First-principles data

bismuth antimonate [Cmmm], +1.6% uniaxial strain along [001]
functional: GGA-PBE
lattice parameter along the a axis: 7.152 Å
b lattice parameter: 7.405 Å
lattice parameter c: 3.363 Å
ρ_calc: 7.361 g/cm³
avg. NN distance rNN: 2.078 Å
shortest bond length from Sb to its first coordination sphere: 1.970 Å